* hydroxylated anatase TiO₂(001) slab with 4.7 terminally bound OH per nm² of surface, O atom (in F2HOTi; bonded to H and Ti, and to Ti of the surface; donating an H bond to O) of the adsorbed product of the step O-TiF3* + H2O → O-TiF2(OH)* + HF (earlier: TiF4 binds at O-H and loses F as HF), surface concentration Γ = 0.78 nm⁻²: PBEsol ΔSCF on r2SCAN+rVV10 geometries (remark: its lab check passed, but had no case like this; the real surface's full reconstruction is left out; the product may have lower forms) O 1s BE (vs. E_vac of the adsorbate-free surface, one-point calibration to experiment) 536.70 eV, O 1s chemical shift referenced to the substrate's own O 1s line 1.02 eV
* NO on the Al/Cu-terminated η2-CuAl(001) surface, with a the longest and b the shortest cell axis: rev-vdW-DF2 (remark: this method missed its lab check) ΔE_ads (negative for stable adsorption) -2.65 eV, formation energy relative to NH₃(g), H₂O(g) and H₂(g) 1.56 eV
* c-In₂O₃, nitrogen–vacancy defect pair (N_O–v_In), charge 0, C1 symmetry, local vibrational mode: the 2nd highest of 2, in a phonon gap: r²SCAN (remark: its lab check passed, but had no case like this; may lie within the host's longitudinal optical band) harmonic frequency 268 cm⁻¹
* the reaction Al(CH3)2Cl* → Al(CH3)Cl* + CH3* on Al-terminated RuAl(100) precovered with 13.0 F per nm², 1.07 nm² cell: rev-vdW-DF2 (remark: the barrier may be too high, as the path starts above the reactants' lowest state; the surface itself rearranges; the layer rearranges into a higher form than its reference, and a lower one may exist) d_TS(Al-C), breaking bond 3.47 Å, magnitude of the imaginary frequency at the transition state in the rigid-slab approximation 33 cm⁻¹, net Bader charge of the adsorbate at the transition state 0.23 e, zero-point energy correction to the forward activation energy 0.01 eV
* H interstitial transport along the (10-11) twin in WC-structured TaN: r²SCAN (remark: not checked against measurements) ΔE_seg (reference: same defect in bulk TaN, negative = segregation favored) -1.18 eV
* hydroxylated hexagonal La2O3(0001), with 10.0 OH per nm², N atom (in C6H18N3Ta; bonded to 2 C and Ta; N-C 1.44 to 1.45 Å, N-Ta 2.04 Å) of the adsorbed product of the step O-H* + O-Ta(NMe2)4* → (O)2Ta(NMe2)3* + HNMe2 (earlier: Ta(NMe2)5 binds at O-H and loses NMe2 as HNMe2), coverage 0.83 per nm²: PBEsol ΔSCF on r2SCAN+rVV10 geometries (remark: not checked against measurements; one of several forms of this termination; the surface is metastable, as it has a lower form; the product may have lower forms; a little less sure, as it converged slowly) shift of the N 1s binding energy relative to N bonded to 2 C and Ta in gaseous Ta(NMe2)5, mean over 5 alike atoms -1.69 eV
* β-Si₃N₄ [P6₃/m], mercury on the silicon site, charge state 0, S = 1, approximately Cs symmetry: HSE summed spin population Σρ(Hg) 0.12 electrons, summed spin population Σρ(N) 1.86 electrons, summed spin population Σρ(Si) 0.02 electrons
* cubic HfC [Fm-3m], vacancy-assisted sodium migration, substitutional on the Hf site, paired with V_Hf: PBEsol on r2SCAN geometries (remark: the same calculation in r2SCAN missed its lab check; a lower path may be missing) extrinsic diffusion activation energy (fixed vacancy concentration) 2.72 eV
* adsorbate-free Ti(0001), C atom (in C5H7O; bonded to 2 C, and to 3 Ti of the surface) of reacted acetylacetone (enol) (split into C5H7O (on Ti), O (on Ti) and H (on Ti)), surface concentration Γ = 0.84 nm⁻²: r2SCAN ΔSCF on r2SCAN+rVV10 geometries (remark: its lab check passed, but had no case like this; other products may be lower) binding energy of the C 1s photoemission line (zero at the Fermi level, calibrated using one measured line) 283.57 eV
* CH₃OH* → CH₃* + OH* on CO-precovered Ir(211) (9.1 CO/nm²), in-plane cell area 1.09 nm²: rev-vdW-DF2 (remark: not checked against measurements) reaction energy for separately adsorbed reactants and products 0.43 eV
* clean Si(100)-p(2×2) asymmetric-dimer surface after addition of 10.2 Cl/nm², one impact of a neutral 25 eV Kr atom, incident at 0° to the surface normal, trajectory 1.55 Å and 1.81 Å from two Cl atoms at depths of 0.7 Å and 1.9 Å below the top respectively, 0 K slab, snapshot at peak projectile force: r2SCAN+rVV10 on r2SCAN geometries (remark: not checked against measurements; one trajectory, not a mean) potential energy referenced to the undisturbed surface and a distant projectile 4.52 eV
* amorphous In-Ga-Zn oxide (In:Ga:Zn = 5:1:3), In atom (bonded to 6 O; 3.97 Å from the defect) at an O vacancy holding two H (charge +2; as one H on metal and a hydroxyl; the missing O was bonded to 2 In and 2 Zn; nearest metals In at 1.9 Å, Zn at 2.1 Å, Zn at 2.2 Å, In at 2.6 Å and Zn at 3.7 Å): r²SCAN (remark: not checked against measurements; a learned potential made the glass; without the cell's charged background, about 0.2 eV higher per unit of positive charge; with the core hole its sign may differ) In 1s binding energy shift without final-state effects, relative to the In average in the defect-free film -0.12 eV, initial-state In 1s core-level shift (CLS) from the same atom's binding energy in the pristine structure 0.08 eV